| crystal | space group | case | method | surface energy γ [J/m^2] |
|---|---|---|---|---|
| cubic Be4TeO7 | #216 | (110) slab | r²SCAN | 1.28 |
| hexagonal SnNi3 | #194 | (21-30) slab, treated as non-magnetic | r²SCAN | 1.68 |